Computed values

reaction of HCl with Ti(OH)F2–OTi(OH)3 (model compound for TiO2) that cleaves the Ti–O linkage in aqueous solution, 3 more waters included explicitly, 1 mol dm⁻³ etchant with its components already associated, metal first takes up the new ligand; ωB97M-V/SMD//B3LYP-D4 (remark: this method missed its lab check; the vibrations don't confirm a saddle; includes the metal's uptake of water; the metal may hold too few waters; forms with a further bridge, which can be much lower, were left out); electronic energy of the first transition state (Ti-Cl bond formation) relative to the separated reactants: -80.3 kJ mol⁻¹
pristine Pt(111), ordered monolayer of the amine C12H27N (R-NH2 → RNH2*, R = dodecyl), 4.28 × 10¹⁴ molecules/cm², 2 per cell; r²SCAN+rVV10 on rev-vdW-DF2 geometries (remark: not checked against measurements); grafting energy per molecule from the vapour onto the ungrafted surface (favourable when negative): -2.08 eV; surface work function prior to functionalisation: 5.84 eV
β-Si3N4(0001) with 6.0 NH2/nm² and 6.0 NH/nm², band of the Mo-N stretch of N bonded to Mo and Si (mixed with the Si-N stretch of N bonded to Mo and Si; twist of NH2 bonded to two Si; one mode per cell) at the reacting site before the step N-MoF5* + N2H4 → N-MoF4(NHNH2)* + HF (earlier: MoF6 binds at N-H and loses F as HF; one surface proton had also moved), 1.5 nm² per periodic cell; PBEsol (remark: not checked against measurements; rough, from few k-points); IR intensity per cell summed over both in-plane directions: 44 km/mol
reaction Mo((CH3)3CN)2(N(CH3)2)2* → Mo((CH3)3CN)2(CH3NCH2)(N(CH3)2)* + H* on Si-terminated Mo5Si3(110); rev-vdW-DF2 (remark: this method puts whole depositions too far uphill); reaction energy at infinite separation of the adsorbed species: -0.07 eV
ZrSiO4 in the amorphous state, one N2 molecule, most favorable site in one cell, center to nearest glass atom 2.47 Å before insertion, shortest contact after insertion 2.62 Å for N–O, no thermal motion; r²SCAN+rVV10 (remark: a learned potential made the glass); highest harmonic eigenfrequency of the guest with the glass immobilised: 2490 cm^-1; harmonic vibrational frequency of the guest's 2nd highest mode with the glass atoms frozen: 250 cm^-1; 3rd largest harmonic wavenumber of the guest species with the host immobilized: 220 cm^-1; 4th highest harmonic frequency of the guest (host atoms fixed): 160 cm^-1; 5th highest harmonic frequency of the guest (host atoms fixed): 130 cm^-1; 6th highest harmonic frequency of the guest (host atoms fixed): 100 cm^-1
elementary step Rh(acac)(CO)2* → Rh(CH3C(O)CHC(CH2)O)(CO)2* + H* on C2H5-precovered Rh(111) (5.1 C2H5/nm²), 1.57 nm² cell, acac: acetylacetonate; rev-vdW-DF2 (remark: this method missed its lab check on clean surfaces' barriers; the barrier may be too high, as the path starts above the reactants' lowest state); forward barrier Ea,fwd, referenced to the adsorbed reactant: 2.23 eV; TS energy vs. gas-phase reactant: 0.58 eV; change in apparent activation energy relative to the clean surface, both measured from the gas phase: 3.50 eV
monoclinic hafnium oxide (space group P2_1/c, No. 14), Ba_Hf-V_O complex, O site type: 3 × Hf at mean 2.08 Å, spin polarization 0 μB at q = 0 and 1 μB at q = -1; DD-r²SCAN (remark: the host also self-traps holes; such values missed their lab check); emission FWHM at 0 K for hole capture in charge state -1: 0.51 eV
non-crystalline In–Ga–Zn oxide with [In]:[Ga]:[Zn] = 1:3:6, Ga atom (bonded to 4 O; to 5 O without the defect; 3.86 Å from the defect) at an O vacancy (charge +2; the missing O was bonded to 2 Ga and 1 Zn; nearest metals Ga at 1.6 Å, Ga at 2.0 Å, Zn at 2.4 Å, Ga at 3.3 Å and Zn at 3.3 Å); r2SCAN (remark: such values missed their lab check; a learned potential made the glass; includes a lasting rearrangement of the glass); nuclear quadrupole coupling constant C_Q of ⁷¹Ga: -18.6 MHz; quadrupole asymmetry parameter η: 0.73